r2SCAN on HSE06 geometries gives Mn_Si in 3C-silicon carbide (F-43m) (3C polytype, charge +1, spin 1, about Td symmetry, nucleus: Si with 4 C at 1.88 to 1.89 Å, 5.34 Å from the atom with the most spin, mean of 12 alike) (remark: may be spin-contaminated; the isotropic part lacks core polarization) an isotropic hyperfine interaction with the ²⁹Si nucleus of -0.71 MHz and an anisotropic ²⁹Si hyperfine constant b (A∥ = a + 2b) of -0.10 MHz.